compound & system & method & remark & ¹⁷O NMR quadrupolar coupling parameter C_Q [MHz] & EFG tensor asymmetry \\
\hline
amorphous InGaZnO$_{4}$ generated with a cooling rate of 270 K/ps & O atom (bonded to 2 Ga and 1 Zn; 3.08 Å from the defect) at an O vacancy holding two H (charge 0; as two H on metals; the missing O was bonded to 3 Zn; nearest metals Zn at 1.6 Å, Zn at 2.1 Å, Zn at 2.3 Å, Zn at 3.1 Å and In at 3.7 Å) & DFT-r2SCAN & such values missed their lab check; a learned potential made the glass & 4.42 & 0.49 \\